Calculated properties

Si, complex of a hydrogen interstitial and a substitutional nitrogen dopant by DFT-HSE06 (remark: shallow levels aren't counted) → only stable charge 0 e